Q: What does r2SCAN give for SnAg4Mg (C2/m, no. 12)?
A: The elastic constant (C44) is 37.4 GPa, the elastic constant (C55) is 23.3 GPa, the elastic constant (C66) is 38.8 GPa, the elastic constant (C15) is 13.7 GPa, the elastic constant (C25) is -5.8 GPa and the elastic constant (C35) is -7.8 GPa.

Task: estimate the r2SCAN+U result for GaCoTeO6 (C2/c, no. 15).
Answer: energy above hull 108 meV/atom, density 6.22 g/cm³ and formation energy with spin-orbit coupling -1.359 eV/atom

Q: What does r2SCAN give for CuRhZr4 (P4/mmm, no. 123)?
A: The volume is 19.4 Å³ per atom.

Q: What does r2SCAN shifted to the HSE06 gap give for Bi2TlO4Cl (P4/mmm, no. 123)?
A: The computed onset above band gap is 0.65 eV, the onset of direct absorption at 10 per μm is 3.94 eV, the direct absorption at 589 nm is 0.00 per μm and the efficiency of an ideal solar cell 0.5 μm thick by direct absorption is 3.1 %.

Task: estimate the HSE06 result for cesium sulfamate (Pnma, no. 62).
Answer: computed least direct gap 7.07 eV and computed band gap with spin-orbit coupling 7.05 eV

Task: estimate the r2SCAN result for InCo2La6 (C2/m, no. 12).
Answer: width of hyperbolic range 0.00 eV and mean interband ε2 from 800 to 2500 nm 45

Q: What does r2SCAN give for MnCsH3 (P63/mmc, no. 194)?
A: The energy of formation is -0.19 eV per atom.

Task: estimate the r2SCAN+U result for VTiO4 (Pm, no. 6).
Answer: electron mass (along b) 0.99 m_e and electron mass (along a) 1.7 m_e

Task: estimate the r2SCAN result for palladium monotelluride (Fm-3m, no. 225).
Answer: unscreened plasma energy of free electrons 8.57 eV, lowest plasmon 16.16 eV, plasmonic quality −ε1/ε2 at 633 nm 5.0, sunlight absorbed by an opaque piece 17 %, daylight through a 10 nm film 58 % and mean interband ε2 from 800 to 2500 nm 22

Task: estimate the r2SCAN result for Sc6CS2 (P21/c).
Answer: nearest neighbours (Sc–C) 2.25 Å and nearest neighbours (Sc–S) 2.55 Å

Q: What does r2SCAN give for Au4PtMg2 (I4/mmm, no. 139)?
A: The interband ε2 (3 eV) is 12 and the interband ε2 (5 eV) is 5.2.

Task: estimate the HSE06 result for MnSb3P4O16 (Pm, no. 6).
Answer: sizes of the largest moments within atomic spheres (Mn) 3.50 μB

Q: What does r2SCAN give for In2PtLa (Cmcm, no. 63)?
A: The energy of formation is -0.90 eV per atom.

Task: estimate the r2SCAN result for ScTiPt2Cu2Al2 (P-4m2).
Answer: computed band gap 0.00 eV

Task: estimate the r2SCAN result for Mg4RhPt (C2/m).
Answer: interband ε2 (0.5 eV) 68, interband ε2 (0.75 eV) 42, interband ε2 (1 eV) 32, interband ε2 (1.25 eV) 25, interband ε2 (1.5 eV) 22 and interband ε2 (2 eV) 12

Task: estimate the r2SCAN result for Ga2Zn4Sc3 (C2/m, no. 12).
Answer: elastic constant (C46) -5.1 GPa